DFT results

monoclinic Cs6GaBi3 (P2_1/m)
functional: an optimally tuned hybrid (PBE-based)
tuned amount of Fock exchange in the short range: 28.0 %
quadratic spread of the Wannier function used to tune the functional: 5.46 Å²

CoPd (P4/mmm), double counting: fixed, kelvin: 600
functional: PBEsol+DMFT at 600 K with a fixed double counting
smaller of the magnetic-ion shares of the valence and conduction band edge states in DMFT, taken as 0 when no gap exists or a wide band sets it: 0.00 %
average long-lived magnetic moment of the Co atoms from DMFT: 1.80 μ_B

trigonal Fe3Ga5O12 (P-3m1)
functional: HSE06 hybrid DFT
calculated smallest direct gap: 3.21 eV
ρ: 5.67 g/cm^3
energy relative to competing phases: 102 meV per atom

orthorhombic Na4Li7Cu3SnTe9 (C222_1), (100) slab
functional: r2SCAN meta-GGA
γ_surf: 0.2 J m⁻²

monoclinic Mn5S8 (C2/m)
functional: r2SCAN+rVV10
remark: the magnetic order is undecided
largest atom-resolved magnetic moment: 3.99 μ_B
saturation magnetisation μ_0M_s: 0.45 T
absolute value of the spin polarization at E_F: 99 %
lowest energy among non-FM spin configurations, referenced to FM: -12 meV per magnetic atom

tetragonal FeCoCu2Be3 (I4mm)
functional: r2SCAN meta-GGA
bulk modulus: 163 GPa

Al3Sn2F17 (P-1)
functional: r2SCAN meta-GGA
bulk modulus: 45 GPa

monoclinic ordered Sn0.25Ge0.25Si0.5 (P2_1/m)
functional: r2SCAN meta-GGA
formation enthalpy: 0.0 eV per atom

trigonal KSrLaTi2ReO9 (P3m1)
functional: r2SCAN+U
formation enthalpy: -3.0 eV per atom

monoclinic Fe13V8O32 (C2/m), (111) slab
functional: r2SCAN meta-GGA
γ_surf: 1.1 J m⁻²

orthorhombic TaPt2 (Cmcm)
functional: r2SCAN meta-GGA
formation enthalpy: -0.7 eV per atom

monoclinic YAuRu2O6 (P2_1/c)
functional: r2SCAN meta-GGA
formation enthalpy: -1.6 eV per atom

MgTi3C2N2 (R-3m)
functional: r2SCAN meta-GGA
total magnetic moment per atom: 0.0 μB/atom

SrV2O4Se2 (C2/m)
functional: r2SCAN meta-GGA
formation enthalpy: -2.1 eV per atom

Fr2CsAu3Bi2 (R-3m)
functional: HSE06 hybrid DFT
calculated smallest direct gap: 1.68 eV
calculated band gap in the presence of spin-orbit coupling: 1.44 eV

rhombohedral LuFe3 (R-3m), (0001) slab
functional: r2SCAN meta-GGA
γ_surf: 1.9 J m⁻²